Calculated properties

Formula & Case & Theory & Remark & Shortest distance from the molecule's C to the surface's Ru [Å] & Shortest distance from the molecule's Ru to the surface's Ru [Å] & Shortest distance from the molecule's O to the surface's Ru [Å] & Elongation of the molecule's most stretched Ru-O bond on adsorption [%] & Net Bader charge of the adsorbed molecule [e] \\
\hline
clean Ru(0001) & bis(acetylacetonato)dicarbonylruthenium adsorbed, 1.57 nm² cell & r²SCAN+rVV10 & the adsorbed molecule has a nearly broken bond & 2.04 & 2.56 & 2.09 & 116 & -1.45 \\